Computed values

When CaNiSi₅ (P4mm) is calculated with r2SCAN, the calculated bandgap energy is 0.00 eV.
When lead fluosilicate (PbSiF₆) (R3̄m) is calculated with r2SCAN+rVV10, the calculated bandgap energy is 6.68 eV.